First-principles data

When UI₂Cl (Cmcm, No. 63) is calculated with r²SCAN+rVV10, the 6d-projected electron count per U site in the occupied bands is 1.9, the 5f-projected electron count per U site in the occupied bands is 3.2, the U 5f-band center vs. VBM (occupied states) is -0.44 eV, the 5p-projected electron count per I site in the occupied bands is 5.2, the I 5p-band center vs. VBM (occupied states) is -3.53 eV and the 3p-projected electron count per Cl site in the occupied bands is 5.3.

When orthorhombic CaLa<sub>2</sub>Ru<sub>6</sub>P<sub>6</sub> (Immm) is calculated with r²SCAN, the spectral reflectance R(λ) at 450 nm is 47 %, the spectral reflectance R(λ) at 550 nm is 42 %, the spectral reflectance R(λ) at 633 nm is 44 % and the spectral reflectance R(λ) at 650 nm is 44 %.

When tetragonal ZrTi<sub>2</sub>AuC (P4/mmm) is calculated with r²SCAN, the ε′(633 nm) is 8.3 and the imaginary part of the relative permittivity at 633 nm is 21.

We ran r²SCAN on orthorhombic NaYb(CO<sub>3</sub>)F<sub>2</sub> (Pnma) and found that its unsigned on-site spin magnetic moment (Yb, w/ SOC) is 0.86 Bohr magnetons and its spin contribution to the total magnetic moment with SOC is 0.91 μB per formula unit.

When tetragonal ScRuZn<sub>2</sub> (I4/mmm) is calculated with r²SCAN, the elastic tensor component C<sub>11</sub> is 172 GPa, the elastic tensor component C<sub>12</sub> is 137 GPa, the elastic tensor component C<sub>13</sub> is 109 GPa, the elastic tensor component C<sub>33</sub> is 180 GPa, the elastic tensor component C<sub>44</sub> is 94.8 GPa and the elastic tensor component C<sub>66</sub> is 47.1 GPa.

When orthorhombic TaRhSi (Pnma) is calculated with r²SCAN, the bare plasma frequency ω<sub>pl</sub> is 1.73 eV, the rms Fermi velocity ⟨v_F²⟩^(1/2) is 3.09 ×10⁵ m/s, the figure of merit ρ<sub>0λ</sub> is 53.3 ×10⁻¹⁶ Ω m², the plasma frequency along the direction where it is lowest is 1.59 eV, the ħω_p (max) is 1.95 eV and the electrical resistivity times electron mean free path (ρ·λ) for transport along the best axis is 43.0 ×10⁻¹⁶ Ω m².

When tetragonal Sr<sub>5</sub>ZnIn<sub>4</sub> (P4/mmm) is calculated with r²SCAN, the B<sub>0</sub> is 30 GPa.

We ran r²SCAN+rVV10 shifted to the HSE06 gap on triclinic C<sub>14</sub>H<sub>12</sub>ClN<sub>3</sub>OS (P-1) and found that its refractive index extrapolated to infinite wavelength is 1.88, its high-frequency dielectric constant is 3.53, its n at 589 nm is 1.96, its static electronic birefringence is 0.538, its optical anisotropy Δn (589 nm) is 0.636 and its Abbe number (ν<sub>d</sub>) is 14.

When triclinic C<sub>7</sub>H<sub>11</sub>N<sub>3</sub>O<sub>3</sub> (P-1) is calculated with r²SCAN+rVV10 shifted to the HSE06 gap, the refractive index extrapolated to infinite wavelength is 1.88, the high-frequency dielectric constant is 3.53, the n at 589 nm is 2.08, the static electronic birefringence is 0.693, the optical anisotropy Δn (589 nm) is 1.049 and the Abbe number (ν<sub>d</sub>) is 3.1.

We ran r²SCAN on Pd4Cu3Al (I4/mmm) and found that its principal component of the electric field gradient at the palladium site is 2.57 ×10²¹ V/m², its η<sub>Q</sub>(Pd) is 0.72, its magnitude of the Pd quadrupole coupling constant is 41.1 MHz, its highest nuclear quadrupole resonance frequency of palladium is 11.4 MHz, its principal component of the electric field gradient at the aluminum site is 0.04 ×10²¹ V/m² and its η<sub>Q</sub>(Al) is 0.00.

When monoclinic HfPd<sub>2</sub>Au<sub>2</sub> (C2/m) is calculated with r²SCAN, the elastic tensor component C<sub>46</sub> is 2.5 GPa.

We ran r²SCAN+rVV10 on monoclinic AgSbSe<sub>2</sub> (Cm) and found that its ε′(633 nm) is -7.3 and its imaginary part of the relative permittivity at 633 nm is 20.

When BaSr2Sn3O9 (C2) is calculated with r²SCAN, the electron density-of-states effective mass is 0.30 m0, the effective density of states at the conduction band edge at 300 K is 4.2e+18 cm⁻³, the energy of the next conduction band above the lowest one is 1.25 eV, the hole eff. mass is 1.9 m0, the m<sub>h</sub>* (DOS) is 4.8 m0 and the hole effective density of states (Nv) at 300 K is 2.7e+20 cm⁻³.

When hexagonal Pd<sub>2</sub>SnTe (P-6m2) is calculated with r²SCAN, the average Bader volume of Pd is 18.8 Å^3, the average Bader volume of Sn is 20.4 Å^3 and the average Bader volume of Te is 25.8 Å^3.

When trigonal Ba<sub>3</sub>CeU<sub>2</sub>O<sub>9</sub> (P3m1) is calculated with r²SCAN+U, the saturation magnetization is 0.086 T.

We ran r²SCAN+U on orthorhombic K<sub>3</sub>CrO<sub>4</sub> (Fmm2) and found that its E<sub>hull</sub> is 43 meV atom⁻¹ and its density ρ is 2.81 g/cm^3.